## zincite (zinc monoxide), Ag dopant on a Zn site, charge 0, spin 1/2, about C3v symmetry, nucleus: Zn with 4 O at 1.95 to 1.98 Å, 3.23 Å from the atom with the most spin, mean of 3 alike
PBEsol on HSE06 geometries results
remark: the isotropic part lacks core polarization
⁶⁷Zn Fermi contact parameter a: -2.94 MHz
⁶⁷Zn anisotropic hyperfine constant b (A∥ = a + 2b): 1.05 MHz

## atomic F adsorbed on Si0.5Ge0.5(100)-(2×1), with one H on each dimer atom, coverage 0.82 per nm²
ωB97M-V//r2SCAN+rVV10 results
remark: not checked against measurements; one random arrangement of the alloy; a bond of the surface opens
adsorbate binding energy E_b (more negative = stronger binding): -3.88 eV
adsorption energy referenced to half a gas-phase F2 molecule: -3.06 eV

## (101) surface of α-cristobalite SiO2 with a single-silanol density of 4.9 nm⁻², C atom (in C12H16HfN; bonded to 3 C and Hf; one of 2 alike) of the adsorbed product of the step O-Hf(MeCp)2(OMe)* + NH3 → O-Hf(MeCp)2(NH2)* + MeOH (earlier: Hf(MeCp)2Me(OMe) binds at O-H and loses Me as CH4), coverage 0.61 per nm²
r2SCAN ΔSCF on r2SCAN+rVV10 geometries results
remark: its lab check passed, but had no case like this; the product may have lower forms
E_B(C 1s) (adsorbate-free surface E_vac = 0, calibrated to one experimental line): 290.45 eV

## antipolar HfO2 (Pbca, No. 61) with 3.12% N occupancy of the anion positions and 1.56% of the O positions unoccupied to compensate, stress-free, Hf32O61N2 cell
r2SCAN+rVV10 results
remark: not checked against measurements
ΔE relative to the polar Pca2_1 phase: -16.1 meV per formula unit

## amorphous Ga-Zn-O with Ga:Zn = 5:1, O atom (bonded to 3 Ga and 1 Zn at 1.87 to 2.14 Å), defect-free, quenched sample 1
LAK on r2SCAN geometries results
remark: such values missed their lab check; a learned potential made the glass
¹⁷O quadrupole coupling constant (C_Q): 1.74 MHz

## rhodium–indium neutral-atom pair in isolation, lowest electronic state found, head-on collision, by centre-of-mass energy
scalar-relativistic ωB97M-V results
remark: not checked against measurements
distance of closest approach at 1 eV: 1.943 Å
distance of closest approach at 3 eV: 1.855 Å
distance of closest approach at 10 eV: 1.686 Å
distance of closest approach at 30 eV: 1.476 Å
distance of closest approach at 100 eV: 1.206 Å
distance of closest approach at 300 eV: 0.950 Å

## 3C-SiC (F-43m), B on Si's site, 3C polytype, charge 0, spin 1/2, about C3v symmetry, nucleus: C with 3 Si at 1.86 Å, with the most spin
r2SCAN on HSE06 geometries results
remark: in a test radical the isotropic part was over 25% off the all-electron value
¹³C Fermi contact term a: 123 MHz
¹³C anisotropic hyperfine parameter b (A∥ = a + 2b): 52.6 MHz

## Pd/1H-MoSe2 free-standing monolayer with one Se2 double vacancy, both Se atoms of a column removed (one Pd atom), where it lands
r2SCAN+rVV10 results
remark: this method missed its lab check
distance of the atom from the monolayer mid-plane: 2.05 Å

## formation of SiH(OH)3 and SiH4 from H2O and SiH(OH)2(SiH3) in aqueous solution, undissociated molecules at 1 mol/L in pure water, no explicit solvent
ωB97M-V/C-PCM//B3LYP-D4 results
remark: checked against only a few measurements
change in Gibbs energy on reaction at 25 °C: -136.5 kJ mol⁻¹

## zircon-type hafnium(IV) silicate, Sn dopant on a Hf site, in its lowest form at each charge
HSE06 results
remark: the supercell may bias an open shell's anisotropy; not checked against measurements
formation energy change ΔE_form at the VBM for defect charge +1 and a -1.5% hydrostatic change in cell volume: -4 meV
formation energy change ΔE_form at the VBM for defect charge +1 and a +1.5% hydrostatic change in cell volume: -1 meV
formation enthalpy change of the defect in charge state +1 with -2% equibiaxial strain in the (001) plane, Fermi energy at the valence-band edge: -128 meV
formation enthalpy change of the defect in charge state +1 with +2% equibiaxial strain in the (001) plane, Fermi energy at the valence-band edge: 78 meV
ΔE_form (-1% strain, uniaxial stress ∥ [100], q = +1, E_F at VBM, most stable orientation): -30 meV
ΔE_form (+1% strain, uniaxial stress ∥ [100], q = +1, E_F at VBM, most stable orientation): 19 meV

## diamond cubic Si (Fd-3m), Sb on Si's site next to interstitial Si, charge 0, spin 1/2, about Cs symmetry, nucleus: Sb with 2 Si at 2.45 to 2.47 Å, part of the defect and with the most spin
DD-PBE0 on HSE06 geometries results
remark: the isotropic part lacks core polarization
isotropic ¹²¹Sb hyperfine coupling constant: -78.9 MHz
axial hyperfine parameter b of ¹²¹Sb (A∥ = A_iso + 2b): 289 MHz

## c-diindium trioxide, Co dopant on an In site, in its lowest form at each charge
DD-r2SCAN results
remark: not checked against measurements
(0/+1) defect level above the top of the valence band: 1.06 eV
pressure derivative of the (+1/0) level position above the valence-band maximum: 25 meV/GPa
pressure derivative of the (+1/0) level depth below the conduction-band minimum: 11 meV/GPa

## N occupying the oxygen site in amorphous 3:1:2 In-Ga-Zn oxide, at an O site originally bonded to Ga at 1.85 Å, Zn at 2.02 Å, Zn at 2.05 Å, In at 2.11 Å
HISS results
remark: a learned potential made the glass; not checked against measurements, and a related check on crystals missed; one site in one model
energy of reaction of ½N2 with the oxygen vacancy of charge 0 to give a filled site of charge -1 (Fermi level at the bottom of the conduction band, negative if energetically favourable): 0.51 eV
energy of reaction of ½N2 with the oxygen vacancy of charge +2 to give a filled site of charge -1 (Fermi level at the bottom of the conduction band, negative if energetically favourable): 0.62 eV

## tetragonal (P42/nmc) ZrO2 with Ba on 6.25% of the cation sites and compensating vacancies on 3.12% of the O sites, clamped to the polar phase's (111) plane at 0% biaxial strain, in its own lowest orientation, one quasi-random Zr30Ba2O62 cell
r2SCAN+rVV10 results
remark: the tetragonal cell is distorted, and is tetragonal only on average
unit-cell volume per cation site: 34.26 Å3
mean biaxial stress (tension positive): -0.7 GPa

## one extra H2O molecule (intact or dissociated into two OH groups) in amorphous In-Ga-Zn-O (In:Ga:Zn = 3:1:1), at a site beside a void where it rests at charge 0 as two hydroxyls, with O bonded to In at 2.18 Å, In at 2.25 Å, In at 2.27 Å, and O bonded to In at 2.20 Å, In at 2.21 Å
HISS results
remark: a learned potential made the glass; not checked against measurements, and a related check on crystals missed; one site in one model
reaction energy for dissociation of the molecule into two hydroxyls: -0.47 eV

## monoclinic gallium sesquioxide, Ni dopant on a Ga site, charge 0, spin 1/2, on the Ga site with 6 O at a mean 2.00 Å, about C1 symmetry, nucleus: Ga with 6 O at 1.90 to 2.12 Å, 3.04 Å from the atom with the most spin
PBEsol on HSE06 geometries results
e²qQ/h for ⁶⁹Ga: 13.1 MHz
integrated spin magnetization in the atom's Voronoi volume: 0.001 electrons

## a-InGaZnO (In:Ga:Zn = 1:3:2), O atom (neighbours Ga at 1.87 Å (which has 4 O), Zn at 1.90 Å (4 O), Zn at 1.96 Å (4 O), Zn at 1.98 Å (4 O)), defect-free, quenched sample 1, 1 eV broadening, energy scale calibrated to ZnO's measured peak
r2SCAN with half a core hole results
remark: not checked against measurements; a learned potential made the glass
oxygen K-edge photoabsorption cross section at peak 1 of 2: 1.35 Mb
X-ray absorption cross-section σ at the 2nd of 2 O K-edge peaks: 0.88 Mb

## Pb2ZrTiO6 (lead zirconate titanate 50/50) (R3m), Ta dopant on a Ti site
r2SCAN with HSE06 band edges results
remark: a further charge may be stable; this method missed its lab check
sole stable charge state: 1 e

## clean W(110) surface, reaction [C8H20NSi]* + HfCl4 → Cl* + [C8H20NSi]HfCl3* at a full inhibitor layer of butyl(dimethylamino)dimethylsilane (bound by SiMe2(nBu)(NMe2) → SiC8H20N* + ½ H2; 2.0 per nm²), less one molecule per cell,, 1.48 nm² cell
rev-vdW-DF2//r2SCAN+rVV10 results
remark: not checked against measurements
ΔE_rxn (separated reactants → adsorbed products): 0.24 eV

## N vacancy near the interface of Si3N4 on polar GaN surfaces, 1.4 Å into the amorphous Si3N4 from interface 2, the N face, (000-1), of GaN against Si3N4, at a site bonded to 3 Si
HSE06 results
remark: one site in one model; not converged with the cell's size; this method missed its lab check; includes rebonding
configuration-coordinate difference ΔQ between the +1 and -1 charge states: 11.5 amu^½ Å

## SiF3–CH3 + F⁻(aq) (Si–C cleavage, low-k OSG cluster model), 2 further explicit waters, etchant at 1 mol/L, associative path
DLPNO-CCSD(T)/CBS//B3LYP-D4 plus ωB97M-V/SMD solvation results
remark: this method missed its lab check; the change with temperature is unreliable
log10(k_Eyring/s⁻¹) per bond at 80 °C with 1 mol/L etchant: -7.9

## RuAl (ruthenium monoaluminide) (Pm-3m), ledge along [011] on the (100) surface terminated by the Al layer, unreconstructed, one layer high, from the vicinal (5 -1 1) surface with terraces 10.5 Å wide, third lowest-energy edge termination in PBEsol at midway chemical potentials, whose least coordinated atom is Al with 7 neighbours, with 1 fewer Al atom per period than the crystal and its terraces would have
RPBE on rescaled PBEsol geometries results
remark: the same calculation in r2SCAN+rVV10 missed its lab check
step energy per repeat unit at the midpoint of the pure-element chemical potential limits: 1938 meV
formation energy per unit length of step edge (chemical potentials centered between the pure-element bounds): 453.7 meV/Å
step formation energy per period in the Ru-rich limit (μ_Ru of pure Ru): 1308 meV
step formation energy per period in the Al-rich limit (μ_Al of pure Al): 2567 meV

## reaction Ru(C6H6)(chd)* → Ru(chd)* + C6H6* on Ru(0001) precovered with 5.0 O per nm², 1.59 nm² cell, chd: 1,3-cyclohexadiene
harmonic transition-state theory on rev-vdW-DF2 results
remark: this method missed its lab check on clean surfaces' barriers; any barrier to entering the layer is left out; DFT didn't follow the whole path; the saddle is mainly another motion than the bond's breaking; may be too fast, as any rise to the separated fragments isn't counted
log10 γ (reaction probability per gas-phase collision with the surface, no blocking by the layer, 300 °C): -2.2

## reactant complex of the gas-phase abstraction Ir(EtCp)(chd) + CH3 → Ir(cyclo[C(CHCH3)CHCHCHCH])(chd) + CH4, doublet; chd: 1,3-cyclohexadiene
PBE0-D3(BJ)//ωB97X-D3(BJ) results
remark: not checked against measurements
relative enthalpy at 298 K (vs. separated reactants): -5.1 kJ mol⁻¹

## TiN(111), with a full layer of O in the places of the next N, and H on one O in three, reaction O-H* + MoO2Cl2 → O-MoOCl2(OH)* at a full inhibitor layer of trimethoxy(propyl)silane (bound by Si(nPr)(OMe)3 + H* → SiC5H13O2* + CH4O; 1.8 per nm²), 1.62 nm² cell
r2SCAN+rVV10 results
remark: not checked against measurements
ΔE_rxn (separated reactants → adsorbed products): -1.37 eV

## amorphous InGaZnO4, O atom (bonded to 2 Ga and 1 Zn at 1.80 to 2.00 Å), defect-free, quenched sample 4
LAK on r2SCAN geometries results
remark: such values missed their lab check; a learned potential made the glass
¹⁷O quadrupole coupling constant (C_Q): 5.43 MHz

## W(CO)6 adsorbed on the Ir(111)(2×2)-O surface with O in fcc hollows at 1/4 ML, coverage 0.98 per nm², intact
r2SCAN+rVV10 results
remark: not checked against measurements; at best metastable, as a reacted form is lower in r2SCAN+rVV10
adsorbate binding energy E_b (more negative = stronger binding): -0.86 eV

## W segregated at the Σ3 (111)[1-10] symmetric tilt grain boundary in fcc Cu, one solute atom per 0.66 nm²
r2SCAN results
remark: not checked against measurements
E_seg^FS (substitutional site in bulk Cu → most stable site on either fracture surface, negative = bound): 0.02 eV

## gas-phase dissociation SiBr(OMe)⁺ → SiBr⁺ + OCH3
ωB97M-V//ωB97X-D3(BJ) results
remark: not checked against measurements
dissociation energy D_0: 2.88 eV

## gas-phase reaction WCl(OiPr)5 → W(OiPr)5 + Cl
PBE0-D3(BJ) results
bond dissociation enthalpy at 298 K: 346.4 kJ mol⁻¹
reaction entropy change at 298 K, 1 bar: 154 J/(mol K)

## oxygen–tellurium neutral-atom pair in isolation, lowest electronic state found, head-on collision, by centre-of-mass energy
scalar-relativistic r2SCAN results
remark: not checked against measurements
distance of closest approach at 1000 eV: 0.4726 Å
distance of closest approach at 3000 eV: 0.3052 Å

## HCN bound to the silicon-terminated (10-11) face of hexagonal-phase MoSi2
detailed balance with unit sticking on rev-vdW-DF2 results
remark: this method missed its lab check on binding energies
log10 k_des (s⁻¹) at 200 °C: -3.9
log10 k_des (s⁻¹) at 300 °C: -0.2
log10 k_des (s⁻¹) at 400 °C: 2.4